PH3 on Ru(0001) precovered with 0.25 ML O in hcp sites, (2×2) cell (intact molecule, surface coverage 0.99 nm^-2) was studied in RPBE (remark: at best metastable, as a reacted form is lower in r2SCAN+rVV10), where its shortest P(adsorbate)-Ru(surface) bond length equals 2.35 Å.